When indium-site tin (next to 3 As and 1 P) in In$_4$Ga$_2$PAs$_5$ [C2, #5] (1/12 substitution) is calculated with MS-B86bl (remark: doubtful: it includes the strain energy of another functional's geometry), the energy of substitution is 0.7 eV.

When cobalt-site silver in D019 MoCo$_3$ (1/18 substitution) is calculated with PBEsol, the energy of substitution is 2.1 eV.

When Bi substituting for Ti in δ′-Ti2N [I41/amd] (1 in 20) is calculated with PBEsol, the energy of substitution is 5.2 eV.

We ran HSE06 on phosphorus-site selenium in ordered Hf$_{0.5}$Zr$_{0.5}$As$_{0.5}$P$_{0.5}$ [P6$_3$mc, #186] (1/8 substitution) and found that its energy of substitution is 0.9 eV.

When ruthenium-site rhodium in yttrium ruthenium oxide (Y$_5$Ru$_2$O$_{12}$) [C2/m, #12] (1/4 substitution) is calculated with PBEsol, the energy of substitution is 0.8 eV.

When Sr substituting for U in UIr2Si2 [I4/mmm] (1 in 6) is calculated with MS-B86bl (remark: doubtful: it includes the strain energy of another functional's geometry), the energy of substitution is 0.1 eV.

We ran HSE06+D3(BJ) on sulfur-site bromine in Sb$_2$SSe$_2$ [R3m, #160] (1/7 substitution) and found that its energy of substitution is 0.2 eV.

When tellurium-site copper (site 3 of 3) in monoclinic arsenic tritelluride (1/18 substitution) is calculated with r²SCAN+rVV10, the energy of substitution is 1.7 eV.